Crystal  System  Functional  Remark  Mo 3d5/2 core-level binding energy (CLBE, Fermi-level reference, aligned to one measured peak) [eV]  ΔBE(Mo 3d5/2) vs. the substrate peak [eV]
bare Mo(110)  surface Mo atom (bonded to 10 Mo, and to I of the adsorbate; level with the adsorbate-free surface's top heavy atom; one of 6 alike) beside reacted SiH2I2 (split into Si (on Mo), 2 × H (on Mo) and 2 × I (on Mo)), coverage 0.89 per nm²  PBEsol ΔSCF on r²SCAN+rVV10 geometries  its lab check passed, but had no case like this; other products may be lower  227.64  -0.26